Simulation summary

| crystal | case | method | remark | result |
|---|---|---|---|---|
| gas-phase ligand exchange Ir(EtCp)(chd) + Al(CH3)3 → Ir(CH3)(chd) + Al(EtCp)(CH3)2 | chd: 1,3-cyclohexadiene | r2SCAN-D4//ωB97X-D3(BJ) | not checked against measurements | ΔH_r(T = 298 K) 162.7 kJ mol⁻¹ |
| homogeneous gas reaction TaBr5 + SiCl2 → Ta(SiBrCl2)Br4 (bond insertion) | - | PBE0-D3(BJ)//ωB97X-D3(BJ) | the same calculation in ωB97M-V missed its lab check on transition metals' reaction enthalpies; the bond is only partly broken in the product | ΔH_r(T = 298 K) -135.2 kJ mol⁻¹ |
| gas-phase reaction cyclo[CH(CH(CH3)2)CH2CH2CH(CH3)CH2CH2] → cyclo[CH(CH3)CH2CH2CH(CHCH3)CH2CH2] + CH3 | - | r2SCAN+rVV10//PBE0-D3(BJ) | not checked against measurements | ΔH_r(T = 298 K) 319.8 kJ mol⁻¹ |
| the gas-phase reaction SiI3OC(CH3)(CHC(CH3)(O)) → SiIOC(CH3)(CHC(CH3)(O)) + I2 | - | RPBE//PBE0-D3(BJ) | not checked against measurements | ΔH_r(T = 298 K) 131.5 kJ mol⁻¹ |
| gas-phase oxidative addition MoCp(CO)(NO) + CH3OH → MoH(CH3O)Cp(CO)(NO) | - | PW6B95-D3(BJ)//ωB97X-D3(BJ) (ωB97X-V for some structures) | the same calculation in ωB97M-V missed its lab check on transition metals' reaction enthalpies | ΔH_r(T = 298 K) -78.5 kJ mol⁻¹ |
| the gas-phase reaction Ir(MeCp)(cod) → Ir(MeCp) + cod | cod: 1,5-cyclooctadiene | ωB97M(2)//PBE0-D3(BJ) | not checked against measurements | ΔH_r(T = 298 K) 536.9 kJ mol⁻¹ |
| gas-phase reaction AlH3(NMe3) + H2O → AlH2(OH)(NMe3) + H2 | - | ωB97M-V//PBE0-D3(BJ) | not checked against measurements | 298 K reaction enthalpy -120.1 kJ mol⁻¹; reaction free energy at 298 K and 1 bar -116 kJ mol⁻¹; reaction free energy at 500 K and 1 bar -114 kJ mol⁻¹; reaction free energy at 700 K and 1 bar -112 kJ mol⁻¹ |
| the gas-phase reaction SiCl(CH3)3 → SiCl(CH3)2 + CH3 | - | optB88-vdW//PBE0-D3(BJ) | not checked against measurements | ΔH_r(T = 298 K) 366.1 kJ mol⁻¹ |
| gas-phase oxidative addition of H2 to Ru(CH2CHCH2)2 to form RuH2(CH2CHCH2)2 | - | r2SCAN-D4//ωB97X-D3(BJ) | the same calculation in ωB97M-V missed its lab check on transition metals' reaction enthalpies | ΔH_r(T = 298 K) -110.5 kJ mol⁻¹ |
| gas-phase reaction CF3C(O)CCOH → CF3C(O)CCO + H | - | rev-vdW-DF2//PBE0-D3(BJ) | not checked against measurements | ΔH_r(T = 298 K) 268.7 kJ mol⁻¹ |
| bimolecular gas-phase exchange Nb(CH3)3Cl2 + Al(CH3)3 → Nb(CH3)4Cl + Al(CH3)2Cl | - | PW6B95-D3(BJ)//ωB97X-D3(BJ) | not checked against measurements | ΔH_r(T = 298 K) 17.8 kJ mol⁻¹ |
| the gas-phase reaction Al(N(CH3)2)2(Me-amd) → Al(N(CH3)2)2 + Me-amd | Me-amd: N,N'-dimethylacetamidinate | PBE0-D3(BJ) | not checked against measurements | ΔH_r(T = 298 K) 470.0 kJ mol⁻¹; entropy change on reaction at a temperature of 298 K and a pressure of 1 bar 193 J/(mol K) |
| the gas-phase reaction Zn(C2H5)(acac) → Zn(C2H5) + acac | acac: acetylacetonate | r2SCAN+rVV10//PBE0-D3(BJ) | not checked against measurements | ΔH_r(T = 298 K) 397.2 kJ mol⁻¹ |
| gas-phase reaction Zr(NEtMe)(OMe)3 → Zr(NHMe)(OMe)3 + C2H4 | - | ωB97M(2)//PBE0-D3(BJ) | not checked against measurements | 298 K reaction enthalpy 88.1 kJ mol⁻¹ |
| gas-phase reaction Al(iPr-amd)(CH3)2 → Al(CH3)2 + iPr-amd | iPr-amd: N,N'-diisopropylacetamidinate | ωB97M-V//PBE0-D3(BJ) | not checked against measurements | ΔH_r(T = 298 K) 516.9 kJ mol⁻¹ |
| bimolecular gas-phase exchange Ga(CH3)3 + Al(C2H5)3 → Ga(C2H5)(CH3)2 + Al(C2H5)2(CH3) | - | r2SCAN-D4//ωB97X-D3(BJ) | not checked against measurements | ΔH_r(T = 298 K) -4.2 kJ mol⁻¹ |
| exchange reaction MoCl4(g) + Al(N(CH3)2)3(g) → Mo(N(CH3)2)Cl3(g) + Al(N(CH3)2)2Cl(g) | - | ωB97M-V//ωB97X-D3(BJ) | not checked against measurements | ΔH_r(T = 298 K) -73.2 kJ mol⁻¹; reaction Gibbs free energy (T = 100 °C, p = 1 bar) -85.8 kJ mol⁻¹; reaction Gibbs free energy (T = 200 °C, p = 1 bar) -89.0 kJ mol⁻¹; reaction Gibbs free energy (T = 300 °C, p = 1 bar) -92.3 kJ mol⁻¹; reaction Gibbs free energy (T = 400 °C, p = 1 bar) -95.6 kJ mol⁻¹ |
| gas-phase reaction Pt(PF3)4 → Pt(PF3)3 + PF3 | - | ωB97M(2)//PBE0-D3(BJ) | not checked against measurements | ΔH_r(T = 298 K) 123.6 kJ mol⁻¹ |
| the gas-phase reaction InMe2(NHiPr) → InMe2(NH2) + propene | - | PBE0-D3(BJ) | not checked against measurements | 298 K reaction enthalpy 74.2 kJ mol⁻¹; reaction entropy at a temperature of 298 K and a pressure of 1 bar 183 J/(mol K) |
| the gas-phase ligand exchange SiH(CH3)3 + AlH3 → SiH2(CH3)2 + AlH2(CH3) | - | ωB97M-V//ωB97X-D3(BJ) | not checked against measurements | ΔH_r(T = 298 K) 1.0 kJ mol⁻¹; reaction Gibbs free energy (T = 100 °C, p = 1 bar) -9.6 kJ mol⁻¹; reaction Gibbs free energy (T = 200 °C, p = 1 bar) -12.1 kJ mol⁻¹; reaction Gibbs free energy (T = 300 °C, p = 1 bar) -14.5 kJ mol⁻¹; reaction Gibbs free energy (T = 400 °C, p = 1 bar) -16.8 kJ mol⁻¹ |
| gas-phase reaction between VOCl3 and H2 yielding the addition product VH(OH)Cl3 | - | r2SCAN-D4//ωB97X-D3(BJ) | not checked against measurements | ΔH_r(T = 298 K) 117.5 kJ mol⁻¹ |
| the gas-phase reaction Al(C2H5)2I → Al(C2H5)I + C2H5 | - | PBE0-D3(BJ) | not checked against measurements | ΔH_r(T = 298 K) 298.9 kJ mol⁻¹; entropy change on reaction at a temperature of 298 K and a pressure of 1 bar 203 J/(mol K) |
| gas-phase reaction TiCp2Me2 + NH3 → TiCpMe2(NH2) + CpH | - | ωB97M-V//PBE0-D3(BJ) | not checked against measurements | 298 K reaction enthalpy 69.1 kJ mol⁻¹; reaction free energy at 298 K and 1 bar 52 kJ mol⁻¹; reaction free energy at 500 K and 1 bar 39 kJ mol⁻¹; reaction free energy at 700 K and 1 bar 27 kJ mol⁻¹ |
| gas-phase reaction WEt6 → WHEt5 + C2H4 | - | r2SCAN-D4//PBE0-D3(BJ) | not checked against measurements | 298 K reaction enthalpy 67.7 kJ mol⁻¹ |
| gas-phase reaction SnCl3(NMe2) → SnHCl3 + MeN=CH2 | - | r2SCAN-D4//PBE0-D3(BJ) | not checked against measurements | 298 K reaction enthalpy 102.4 kJ mol⁻¹ |
| the gas-phase silylation TaI5 + Si2H6 → Ta(SiH3)I4 + SiH3I | - | PBE0-D3(BJ)//ωB97X-D3(BJ) | not checked against measurements | ΔH_r(T = 298 K) 24.1 kJ mol⁻¹ |
| gas-phase reaction Sn(OMe)4 + H2O → Sn(OH)(OMe)3 + MeOH | - | PBE0-D3(BJ) | not checked against measurements | 298 K reaction enthalpy -2.3 kJ mol⁻¹; reaction entropy at a temperature of 298 K and a pressure of 1 bar 27 J/(mol K) |
| the gas-phase protolysis TaCl5 + HN(CH3)2 → Ta(N(CH3)2)Cl4 + HCl | - | CCSD(T)//ωB97X-D3(BJ) | the same calculation in ωB97M-V missed its lab check on transition metals' reaction enthalpies | ΔH_r(T = 298 K) -6.4 kJ mol⁻¹ |
| gas-phase reaction cymene → cyclo[C(C(CH2)(CH3))CHCHC(CH3)CHCH] + H2 | cymene: p-cymene | optB88-vdW//PBE0-D3(BJ) | not checked against measurements | ΔH_r(T = 298 K) 98.6 kJ mol⁻¹ |
| gas-phase reaction Nb(NtBu)(NEt2)3 + H2 → Nb(NtBu)H(NEt2)2 + HNEt2 | - | r2SCAN-D4//PBE0-D3(BJ) | not checked against measurements | 298 K reaction enthalpy 78.3 kJ mol⁻¹ |
| gas-phase abstraction Pt(MeCp)(CH3)3 + NH2 → Pt(cyclo[C(CH2)CHCHCHCH])(CH3)3 + NH3 | - | r2SCAN-D4//ωB97X-D3(BJ) | the same calculation in ωB97M-V missed its lab check on transition metals' reaction enthalpies | ΔH_r(T = 298 K) -69.3 kJ mol⁻¹ |
| gas-phase reaction Pd(hfac)2 + HF → PdF(hfac) + Hhfac | hfac: hexafluoroacetylacetonato | r2SCAN-D4//PBE0-D3(BJ) | not checked against measurements | 298 K reaction enthalpy 181.4 kJ mol⁻¹ |